Task: estimate the r²SCAN+rVV10 with HSE06 band edges result for a PtSTe/Mo₀.₂₅W₀.₇₅S₂ heterobilayer.
Answer: conduction-band edge of the top layer above that of the bottom layer 0.106 eV

Task: estimate the r²SCAN+rVV10 with HSE06 band edges result for Fm-3m NaBr(100) on Pm-3m KMgH3(110).
Answer: valence-band edge of the film above that of the substrate -1.76 eV and conduction-band edge of the film above that of the substrate -0.0410 eV

Q: What does r²SCAN+rVV10 give for TaTe (Pnma) (no spin)?
A: The volume is 22 Å³/atom.

Task: estimate the r²SCAN+rVV10 result for Fm-3m Ar(100) on P-4m2 AlGaAs2(001) [zincblende (100)].
Answer: ideal work of separation 0.117 J m⁻², closest atomic contact across the interface 3.69 Å and interfacial dipole -0.155 eV